Calculated properties

GGA-PBEsol gives Cs2ClBr (space group Fm-3m, No. 225) an enthalpy of formation of -1.94 eV atom⁻¹.

GGA-PBE gives FeNi2 (space group Cmmm, No. 65) a cell volume per atom of 11.2 Å³ per atom.

GGA-PBEsol predicts that a freestanding sheet of SnTiS2Se2 (same cell size and shape as SnGeS2Se2) has a density of states N(E) averaged over approximately EF ± 0.2 eV of 0.266 states/eV per atom.

GGA-PBEsol predicts that BaHfO2S (space group P4/mmm) has an enthalpy of formation of -2.75 eV atom⁻¹.

SevenNet-l3i5 (machine-learned potential) predicts that ScGaN2 (space group P4/mmm, No. 123) has a lowest zone-centre optic mode frequency (negative when imaginary) of -65.87 cm^-1.

PBE+D3(BJ) gives a sheet of Hf2SSe2Te (on the lattice of Pt2SSe2Te) (remark: doubtful) a work function Φ of 4.84 eV.

GGA-PBEsol predicts that Pt7Ni (space group P2/m, No. 10) ((001)-plane biaxial strain: -1%) has a d_max from Ni to its first coordination shell of 2.717 Å and a lattice strain perpendicular to the (001) planes of 1.050 %.

SevenNet-l3i5 (machine-learned potential) predicts that FeCoGa2 (space group P21) (remark: without LO-TO splitting) has a highest phonon wavenumber at q = 0 (without LO–TO splitting) of 271 cm^-1.

PBE+D3(BJ) predicts that ZrCl4 (space group P2/c, No. 13) (under biaxial strain of -3.6% in the (001) plane, other dimensions fixed) has a static dielectric constant ε0 of 6.8.

MACE-MPA-0 (machine-learned potential) gives PtCuAl (space group Fmmm, No. 69) an enthalpy of formation of -0.30 eV atom⁻¹.

GGA-PBE gives Hg2Zn6S7Se (space group P3m1, No. 156) ((11-20)-plane biaxial strain: +2%) an electron band mass of 0.10 mₑ.

DFT-LDA gives GeSi2N4 (space group Pm, No. 6) a calculated energy band gap of 3.86 eV.